1. orthorhombic ZnIn (space group Pmma), in the MgZn lattice: BLYP lowest Γ-point phonon frequency excluding acoustic modes (imaginary reported as negative) 52.07 cm^-1
2. Y2InN3 (space group P-3m1), at 15 GPa: PBE+D3(BJ)-ATM lowest Γ-point phonon frequency excluding acoustic modes (imaginary reported as negative) 117.7 cm^-1, average ε∞ 8.843
3. anatase-type tin(IV) oxide, uniaxial strain ε = -2% along [110]: PBEsol lowest Γ-point phonon frequency excluding acoustic modes (imaginary reported as negative) 142.4 cm^-1, average ε∞ 4.171, zero-frequency electronic refractive index (directional average) 2.042 [experiment: unstrained SnO2 (P42/mnm): refractive index = 2 (at 589 nm); unstrained SnO2 (rutile, P42/mnm): electronic permittivity = 3.92 (low temperature)]
4. SiGe (space group Ama2), +1.6% uniaxial strain along [100]: r2SCAN lowest Γ-point phonon frequency excluding acoustic modes (imaginary reported as negative) 80.77 cm^-1
5. hexagonal Pt4GeSi (space group P-6m2): MACE-MPA-0 (machine-learned potential) lowest Γ-point phonon frequency excluding acoustic modes (imaginary reported as negative) -161.5 cm^-1
6. PbO, sheet, +1% uniaxial strain along a shortest lattice vector: rev-vdW-DF2 lowest Γ-point phonon frequency excluding acoustic modes (imaginary reported as negative) 35.21 cm^-1
7. monoclinic Hg8Se2Te3S3 (space group Pm): Stillinger-Weber (force field) lowest Γ-point phonon frequency excluding acoustic modes (imaginary reported as negative) 26.68 cm^-1
8. FePtPd (space group P3m1): PET-OMat-S (machine-learned potential) (remark: not the ground state) lowest Γ-point phonon frequency excluding acoustic modes (imaginary reported as negative) 68.82 cm^-1
9. trigonal ScGa2Al3N6 (space group P3m1): PBE lowest Γ-point phonon frequency excluding acoustic modes (imaginary reported as negative) 74.52 cm^-1, average ε∞ 5.467, zero-frequency electronic refractive index (directional average) 2.338, optical birefringence (extraordinary minus ordinary) 0.008
10. Ti2AgCu (space group P4mm): PBE lowest Γ-point phonon frequency excluding acoustic modes (imaginary reported as negative) 144.0 cm^-1
11. Ir2Cu (space group I4/mcm): PBEsol lowest Γ-point phonon frequency excluding acoustic modes (imaginary reported as negative) 56.77 cm^-1
12. Fe2Co3Ni3 (space group P4mm): EAM (force field) lowest Γ-point phonon frequency excluding acoustic modes (imaginary reported as negative) 146.8 cm^-1
13. rhombohedral ZnHfP2 (space group R3m), under an applied pressure of 2 GPa: PBE lowest Γ-point phonon frequency excluding acoustic modes (imaginary reported as negative) 42.90 cm^-1
14. FeAl (space group Pm-3m), +1.6% biaxial strain in the (001) plane, other dimensions held: PBE lowest Γ-point phonon frequency excluding acoustic modes (imaginary reported as negative) 325.7 cm^-1
15. hexagonal Cs3Cl2Br (space group P-6m2): PBE lowest Γ-point phonon frequency excluding acoustic modes (imaginary reported as negative) 28.48 cm^-1, average ε∞ 2.433
16. h-boron nitride (space group P63/mmc), uniaxial strain ε = -2.4% along [11-20]: GFN1-xTB (tight binding) lowest Γ-point phonon frequency excluding acoustic modes (imaginary reported as negative) 17.33 cm^-1
17. tetragonal W2GeSiO8 (space group P-4m2): PET-OMat-S (machine-learned potential) lowest Γ-point phonon frequency excluding acoustic modes (imaginary reported as negative) -120.8 cm^-1
18. orthorhombic TaNb5C6 (space group Pmm2): PET-OMAD-S (machine-learned potential) lowest Γ-point phonon frequency excluding acoustic modes (imaginary reported as negative) 110.8 cm^-1
19. MgZnPI, 2D slab, uniaxially strained in-plane by +2%, normal to a shortest lattice vector: LDA lowest Γ-point phonon frequency excluding acoustic modes (imaginary reported as negative) 27.03 cm^-1
20. orthorhombic CoPtPdNi (space group Pmmm): PBEsol lowest Γ-point phonon frequency excluding acoustic modes (imaginary reported as negative) 131.1 cm^-1
21. rhombohedral ScIn2AlO6 (space group R3): SevenNet-l3i5 (machine-learned potential) lowest Γ-point phonon frequency excluding acoustic modes (imaginary reported as negative) 136.5 cm^-1
22. rhombohedral Li4AgF5 (space group R-3m): PET-MAD-S 1.6 (machine-learned potential) lowest Γ-point phonon frequency excluding acoustic modes (imaginary reported as negative) 56.79 cm^-1
23. NbCrN (space group P4/nmm), -1.5% biaxial strain in the (001) plane, other dimensions held: PET-MAD-S 1.6 (machine-learned potential) lowest Γ-point phonon frequency excluding acoustic modes (imaginary reported as negative) 142.6 cm^-1
24. rhombohedral Li2NbBiO6 (space group R-3), +1.5% (0001) biaxial strain: PBE lowest Γ-point phonon frequency excluding acoustic modes (imaginary reported as negative) 92.64 cm^-1, average ε∞ 7.103, zero-frequency electronic refractive index (directional average) 2.665